Computed values

* hydroxylated monoclinic HfO2(-111) surface (2.3 terminal OH/nm², 2.3 bridging OH/nm²), O atom (in C5O5W; bonded to C; O-C 1.15 Å) of the adsorbed product of the step W(CO)6 → W(CO)5* + CO, coverage 0.76 per nm²: r2SCAN ΔSCF on r2SCAN+rVV10 geometries (remark: its lab check passed, but had no case like this; the product may have lower forms) core-level O 1s binding energy (from the vacuum level of the adsorbate-free surface, calibrated to one measured line) 537.63 eV, core-level O 1s binding-energy shift (relative to the substrate's own line) 2.43 eV, initial-state part of the O 1s shift (relative to the substrate's own line) 1.81 eV, final-state (screening) part of the O 1s shift (relative to the substrate's own line) 0.62 eV